DFT results

monoclinic Ta3MoN4 in P2/m, As atom occupying a N lattice site (As_N) (next to 1 Mo and 5 Ta), substituted fraction x = 1/16
functional: PET-MAD-S 1.6 (machine-learned potential)
substitution energy: 3.76 eV